Computed values

B3 AlSb, point defect Cd(Al)
functional: DFT-HSE06
remark: a further charge may be stable; not checked against measurements
maximum stable charge state, q_max: 0.00 e
lowest stable net charge: -1 e